Simulation summary

HSE06+D3(BJ) run on TiSnS2Se2 [No. 6] finished: formation enthalpy = -0.90 eV/atom
DFT-PBEsol run on GeSi5 [No. 119] finished: frequency of the lowest Γ-point optical mode (negative values denote imaginary frequencies) = 107.9 cm-1, mean phonon thermal conductivity κ_ph at a temperature of 300 K = 53.79 W/mK, lattice contribution to the thermal conductivity normal to the c axis at 300 K = 57.93 W/mK, average lattice thermal conductivity of the isotopically pure crystal at 300 K = 58.78 W/mK
DFT-PBEsol run on AlGaSe3 [No. 9] finished: incompressibility = 25 GPa
DFT-r2SCAN run on Cu2GeS3 [No. 44], +2.4% [001] uniaxial strain, lateral dimensions fixed (remark: without LO-TO splitting) finished: top zone-centre optical mode = 387 cm-1
HSE06+D3(BJ) run on HfZrTiS6 [Cm] (remark: doubtful) finished: electron effective mass m* = 0.64 m_0
PBEsol+D3(BJ)-ATM run on KNaYScTe4 [No. 10] finished: hole eff. mass (directional harmonic avg.) = 0.273 m_0, Voigt–Reuss–Hill shear modulus = 21.51 GPa, modulus of elasticity (Hill average) = 53.94 GPa, maximum zone-centre vibrational frequency of the computational cell = 224.5 cm-1, mixing energy relative to K2YScTe4 and Na2YScTe4 in the P2/m structure = 23.97 meV per atom, isotropic Poisson ratio (VRH) = 0.254
SevenNet-0 (machine-learned potential) run on CuAl4GaO8 [No. 160] finished: frequency of the lowest Γ-point optical mode (negative values denote imaginary frequencies) = 121.5 cm-1
AM05 run on CrCo5 [No. 65] (remark: doubtful) finished: calculated energy band gap = 0.00 eV
HISS+SOC run on Cu2CdSnSTe3 [No. 8], at a pressure of 0.5 GPa finished: calculated smallest direct gap = 1.070 eV
DFT-PBEsol run on Pd2In3 [No. 164], under uniaxial strain of -1.2% in the [0001] direction finished: average volume per atom = 19.6 Å³ per atom
rev-vdW-DF2 run on ZrTiTe4Br4 [No. 5] finished: calculated smallest direct gap = 0.209 eV
DFT-HSE06 run on Ba2Pb2P2O [I4/mmm] finished: frequency of the lowest Γ-point optical mode (negative values denote imaginary frequencies) = -127.8 cm-1
GW (G0W0@PBEsol) run on stannite-type Cu2CdSiTe4 finished: calculated smallest direct gap = 0.948 eV
DFT-HSE06 run on BeCd3Se2Te2 [C2] (remark: doubtful: it includes the strain energy of another functional's geometry) finished: mixing energy relative to Be2SeTe and Cd2SeTe in the I-42d structure = 22.20 meV per atom
TM run on MgHg3S4 [C2/m] (remark: doubtful: it includes the strain energy of another functional's geometry) finished: formation enthalpy = -0.43 eV/atom
DFT-r2SCAN run on Hg5ZnS2Te4 [No. 156] finished: average volume per atom = 31.0 Å³ per atom